Calculated properties

## Pt8Al2Si (C2/m)
r²SCAN results
formation energy: -0.7 eV per atom

## LaMg6Zn2 (P4/mmm)
r²SCAN results
formation energy: -0.2 eV per atom